{"compound": "Mg3Al2Si3O12", "space_group": "Ia-3d", "system": "Be on Al's site", "method": "r2SCAN with HSE06 band edges", "remark": "further charges may be stable", "number of unpaired electrons per defect of charge 0": 1, "number of unpaired electrons per defect of charge -1": 0.00}
{"compound": "MgHg2S3", "space_group": "Cmc21", "system": "interstitial S, in the growth that favours it most", "method": "r2SCAN+rVV10 with HSE06 band edges", "remark": "further charges may be stable", "formation energy with the Fermi level at midgap [eV]": 1.08}
{"compound": "F6 Sn1 Zr1", "space_group": "P2/c", "system": "H_i", "method": "HSE06", "remark": "further charges may be stable", "E(+/-) - E_VBM [eV]": 3.31, "E_CBM - E(+/-) [eV]": 1.72}
{"compound": "(22-1)-oriented alpha-KYW2O8 surface", "system": "O-terminated, with KWO beneath, from the bulk band edges", "method": "HSE06", "electron affinity [eV]": 2.76}